Calculations on the (100) surface of Sr2GdO4 (Pbam) (15.3 Å film) with r2SCAN meta-GGA yield a surface energy of 1.30 J/m². Calculations on SnInLa₂Ca₂Ge₄ (P2/m, #10) with SevenNet-l3i5 (machine-learned potential) yield a transverse speed of sound in a polycrystal of 1.856 km/s and an elastic Debye temperature of 210.2 K. With HISS, we obtain for the (010) facet of CuV₅ (Cmmm, #65) (12.0 Å film) a calculated band gap of 0.00 eV. With HISS, we obtain for the (001) facet of Ni₄ScAs₂ (P4₂/mnm, #136) (9.3 Å film) a work function of 4.75 eV. With HSE06 hybrid DFT, we obtain for the (112̄0) facet of CuScOS (R3̄m, #166) (5.4 Å film) an electron affinity of 2.98 eV. Calculations on Pt₄Fe (R3̄m, #166) with GGA-PBEsol yield a density of states within about 0.4 eV of the Fermi level of 1.111 states/eV per atom, a spin polarisation near the Fermi level of -2.47 % and a largest spin moment on one atom of 2.944 μB. With HSE06 hybrid DFT, we obtain for CdGeP₂ chalcopyrite a calculated band gap of 1.78 eV. Experiment gives CdGeP2 (I-42d) a band gap of 1.8 eV (0 K). With HSE03, we obtain for neutral selenium on the gallium site (SeGa) in GaY₄TeSe₂ (P2/m, #10) (32-atom cell) a density of states within about 0.4 eV of the Fermi level of 0.324 states/eV per atom. Calculations on SnY₂Te₄ (C2/m, #12) with rev-vdW-DF2 yield a mean electron mass of 0.28 electron masses. With GGA-PBEsol, we obtain for the (010) facet of Pt₄Ca₃Si₂ (C2/m, #12) (6.4 Å film) a surface energy of 1.22 J/m². With B3PW91, we obtain for Zn substituting for Al (site 1 of 4) in Al7PSb6 (I-4m2) (1 in 14) a calculated widest gap near the Fermi level of 1.075 eV and a calculated gap between filled and empty levels of 0.000 eV. Calculations on nickel substituting for cobalt (NiCo) in CoW (P6₃/mmc, #194) (1 in 18) with r2SCAN meta-GGA yield a substitution energy of -0.07 eV.